Computed values

formula & case & functional & remark & Ir 4f7/2 core-level binding energy (CLBE, Fermi-level reference, aligned to one measured peak) [eV] & E$_{B}$(Ir 4f7/2) − E$_{B}$(substrate Ir 4f7/2) [eV] & initial-state component of the Ir 4f7/2 binding energy shift with respect to the substrate line [eV] & final-state relaxation term in BE(Ir 4f7/2) − BE(substrate Ir 4f7/2) [eV] \\
\hline
bare Ir(111) surface & surface Ir atom (bonded to 9 Ir, and to F of the adsorbate; level with the adsorbate-free surface's top heavy atom; one of 3 alike) beside the adsorbed product of the step MoF6 → MoF5* + F*, at a coverage of 0.98/nm² & r²SCAN ΔSCF on r²SCAN+rVV10 geometries & its lab check passed, but had no case like this; the product may have lower forms & 60.70 & -0.11 & -0.12 & 0.01 \\